Calculations on YLu$_2$TaO$_7$ in Cmcm (biaxial ε$_∥$ = +2.25%, (001) plane) with r²SCAN yield a volume per atom of 13.2 Å³ per atom.
Calculations on Y$_3$VCo$_8$ in R3m with SevenNet-l3i5 (machine-learned potential) yield a formation energy per atom of -0.13 eV per atom.
With SevenNet-l3i5 (machine-learned potential), we obtain for Zn$_3$CdHgSeTe$_4$ in Pm (uniaxial [010] strain of +1.5%) an energy relative to the unstrained structure of 0.874 meV atom⁻¹ and a uniaxial normal stress (compression negative) of 0.602 GPa.
With GAM, we obtain for ordered ZnS$_{0.25}$Te$_{0.75}$ in P3m1 a m$_h$* (harmonic average over directions) of 0.237 m₀, a shear modulus (VRH average) of 20.61 GPa, an E$_{Hill}$ of 52.54 GPa, an elastic constant C$_{11}$ of 65.93 GPa and an elastic constant C$_{12}$ of 29.24 GPa.
With PET-OMAD-S (machine-learned potential), we obtain for D022 NbAl$_3$ in I4/mmm (biaxial ε$_∥$ = -1%, (110) plane) a volume per atom of 15.4 Å³ per atom.
Calculations on BaCo$_3$Cu$_2$ in P6/mmm with LDA yield a volume per atom of 14.4 Å³ per atom.
Calculations on C$_4$HN$_5$ in P2$_1$/c (uniaxial [100] strain of +1%) with HSE06+D3(BJ) yield a calculated E$_{gap}$ of 5.19 eV.
With OFR2, we obtain for BaSrIrMg in R3m (biaxial ε$_∥$ = -2.4%, (0001) plane) a density of states N(E) averaged over approximately E$_F$ ± 0.2 eV of 0.780 states/eV per atom.